1. clean (0001) surface of ruthenium, band of the symmetric Ru-C stretch of CH3 bonded to three Ru (one mode per cell) at the reacting site before the step Me* + H* → CH4 (earlier: CH4 dissociates at a bond to H), 1.0 nm² per periodic cell: DFT-PBEsol (remark: not checked against measurements) infrared intensity I⊥ (per cell, field perpendicular to the surface plane) 0.0 km/mol
2. perovskite SrTiO3 with 4 Ba for Sr in 8 formula units, one quasi-random cell, (111) film at 0% biaxial strain, space group Cc: DFT-PBEsol (remark: not checked against measurements; for one orientation of the dopants) strain energy E_strain relative to the zero-stress cell -0.1 meV per formula unit, average in-plane normal stress (positive in tension) -0.1 GPa
3. bare Mo(110), O atom (bonded to C, and to 2 Mo of the surface; one of 2 alike) of intact adsorbed Cr(CO)6, coverage 0.89 per nm²: r2SCAN ΔSCF on r2SCAN+rVV10 geometries (remark: its lab check passed, but had no case like this) EB(O 1s) (EF = 0, calibrated to one experimental line) 531.28 eV
4. regular Si-N bond near the interface of Si3N4 on Si(001), 0.5 Å into the Si from interface 1, total charge 0, reaction: among the atoms of Si-N + HF, a step that breaks F-H and forms Si-F and N-H: r2SCAN+rVV10 (remark: one path at one site in one model; a more direct path may be much lower; not checked against measurements) energy of the transition state with respect to the neutral site plus free HF 0.32 eV
5. Ga-site-doped GaSb (F-43m) with 5.5×10²⁰ Sn atoms per cm³ (3.12% of that sublattice), periodic impurity array (q = 0), undoped r2SCAN+rVV10 latt. params., w/o SOC: TASK on r2SCAN geometries (remark: not checked against measurements) root-mean-square matrix element for electron scattering by dopants, multiplied by the cell volume, at wavevector transfer 0.89 Å⁻¹ and 0.14 eV from the band edge 46 eV Å³
6. sphalerite-structure AlN:(Ca,Sn) with 8.33 at.% Ca and 8.33 at.% Sn relative to all cations, unstressed, disorder represented by a single Al40Ca4Sn4N48 quasirandom cell: r2SCAN+rVV10 volume per cation site 22.46 Å³
7. [Fe(C6H9N3O2)(OH)(H2O)3]2+ in water, octahedral, sextet, ligand bound by 1 carboxyl O and 1 ring N, protonated at amine N and ring N; ligand, in any protonation state: L-histidinate: ωB97M-V/SMD//B3LYP-D4 with no outer waters energy of the highest occupied molecular orbital -9.387 eV, lowest virtual orbital energy εL (possibly a diffuse state) -1.284 eV, ΔG_solv (implicit solvent) -808.0 kJ/mol, dipole moment in the center-of-mass frame 9.31 D
8. gas-phase silylation reaction ReF6 + SiHCl3 → Re(SiCl3)F5 + HF: PBE0-D3(BJ)//ωB97X-D3(BJ) (remark: not checked against measurements; strong spin-orbit coupling is left out) ΔHr(T = 298 K) 61.3 kJ/mol
9. the reaction Ni(CO)4* → Ni(CO)3* + CO* on Si-terminated NiSi2(111) precovered with 15.6 Ni per nm², 1.15 nm² cell: rev-vdW-DF2 (remark: this method puts whole depositions too far uphill; an adsorbed state may be short-lived; it may split as it lands) ΔE_rxn (species adsorbed separately) -2.75 eV
10. diffusion of the pair of substitutional Ru and a vacancy on Ni sites along the Σ5 (310)[001] symmetric tilt grain boundary in CsCl-type NiAl: DFT-PBEsol (remark: not checked against measurements; a lower path may exist) Em along [001] 2.54 eV, Em along [1-30] 4.35 eV, minimum migration barrier over directions, relative to the bulk value -0.86 eV, migration barrier in the easiest direction minus the bulk's, plus the segregation energy -1.21 eV
11. β-Si3N4(0001) surface with 6.0 OH groups and 6.0 NH groups per nm², etch step (*N)Si(OH)3 + H2O(g) → *NH + Si(OH)4(g) (H2O breaking the last Si-N back bond, with a neighbouring group of the surface as the proton's relay; once the site has reacted with 2 H2O), A_cell = 1.50 nm²: transition-state theory on HSE06-D3(BJ)//r2SCAN+rVV10 (remark: r2SCAN+rVV10 missed its lab check on barriers; the reference surface relaxed to a lower form; the surface is metastable, as it has a lower form) log₁₀[r(1 Torr, 25 °C)/s⁻¹] for reaction from the gas phase (r per free site) -19.7, log₁₀[r(1 Torr, 250 °C)/s⁻¹] for reaction from the gas phase (r per free site) -11.1, log₁₀[r(1 Torr, 600 °C)/s⁻¹] for reaction from the gas phase (r per free site) -6.4, common logarithm of the rate coefficient in s⁻¹ for crossing the barrier from the adsorbed state at 25 °C -18.2, common logarithm of the rate coefficient in s⁻¹ for crossing the barrier from the adsorbed state at 250 °C -5.5, common logarithm of the rate coefficient in s⁻¹ for crossing the barrier from the adsorbed state at 600 °C 1.2
12. MoO(CH3O)Cl3 + CH3OH → MoO(CH3O)2Cl2 + HCl (gas-phase protonolysis): transition-state theory with Eckart tunneling on PBE0-D3(BJ)//ωB97X-D3(BJ) (remark: the same calculation in ωB97M-V missed its lab check on rates) log10(k∞/cm³ molecule⁻¹ s⁻¹) at 100 °C -14.7, log10(k∞/cm³ molecule⁻¹ s⁻¹) at 200 °C -14.7, log10(k∞/cm³ molecule⁻¹ s⁻¹) at 300 °C -14.6, log10(k∞/cm³ molecule⁻¹ s⁻¹) at 400 °C -14.5
13. parallel bilayer of MgBr2 on HfSe2 in AbC CaB stacking, site order bottom to top, uppercase = anion, coherently strained layers: HSE06-D3(BJ) on r2SCAN+rVV10 geometries (remark: not checked against measurements; sensitive to the layer spacing, which this method didn't relax) interlayer sliding energy measured from the AbC AbC registry 92.45 meV per unit cell
14. bare GaN(10-10), surface Ga atom (bonded to 3 N, and to O of the adsorbate; 0.1 Å above the adsorbate-free surface's top heavy atom) beside reacted iPrOH (split into C3H7O (on Ga) and H (on N)), coverage 1.01 per nm²: r2SCAN+rVV10 (remark: other products may be lower) shortest Ga-N bond distance 1.94 angstrom, max. Ga-N bond distance 1.96 angstrom, d(Ga–O_ads) 1.80 angstrom
15. amorphous Si2N2O with 1.7 NH2, 3.4 OH and 3.4 NH per nm², etch step (*NH)2(*O)SiF + HF(g) + NH3(g) → (*NH)2SiF2 + *OH + NH3(g) (HF breaking the Si-O back bond, with NH3 as the proton's relay), at the Si that starts bonded to F at 1.59, O at 1.64, N at 1.69 and N at 1.71 Å, whose 1.64 Å bond breaks, 1.18 nm² cell: HSE06-D3(BJ)//r2SCAN+rVV10 (remark: r2SCAN+rVV10 missed its lab check on barriers; its edge-sharing tetrahedra may be unusually reactive; one patch of a glass that a learned potential made; one site of one small amorphous model; the surface is metastable, as it has a lower form) transition state energy ETS referenced to the free reactants -0.25 eV, Ea,rev (from adsorbed products) 0.76 eV
16. aqueous half-reaction [Ru(NH3)6(H2O)]⁴⁺ + e⁻ ⇌ [Ru(NH3)6]³⁺ + H2O: ωB97M-V/SMD//B3LYP-D4 with 12 explicit outer waters (remark: the method's mean absolute error on like measurements is 0.19 V) standard reduction potential vs. SHE 1.92 V